[PBEsol] clean Si₀.₅Ge₀.₅(001)-2×1, band of the antisymmetric deformation of SiH3 bonded to Si (2 modes per cell) at the reacting site after the step Si2H6(g) → Si2H5* + H* (at the two atoms of one dimer (bare Si and bare Si)), slab model with a cell area of 2.5 nm² (remark: not checked against measurements; the product may have lower forms): absolute IR intensity A per cell (E-field perpendicular to the surface) = 51 km/mol